| Compound | Symmetry | System | Method | Result |
|---|---|---|---|---|
| TaSi₂ | No. 70 | sheared by +6.75% between the [100] and [001] axes | DFT-r2SCAN | mean distance to the nearest neighbour 2.523 Å; shortest distance from Ta to its first shell of neighbours 2.567 Å; longest distance from Ta to its first shell of neighbours 3.359 Å |
| Ni₅Pb | No. 155 | cell parameters taken from Pd₅Pb | DFT-PBEsol | mean distance to the nearest neighbour 2.605 Å; mean distance from the Ni site to its 12 nearest neighbours 2.815 Å |
| MoNi | No. 123 | cell parameters taken from MoIr | DFT-r2SCAN | mean distance to the nearest neighbour 2.753 Å; mean distance from the Ni site to its 12 nearest neighbours 2.753 Å |
| tetradymite Bi₂Te₂S | - | sheared by +1.2% between the [11-20] and [0001] axes | r²SCAN+rVV10 | mean distance to the nearest neighbour 3.013 Å; shortest distance from Te to its first shell of neighbours 3.030 Å; longest distance from Te to its first shell of neighbours 3.033 Å |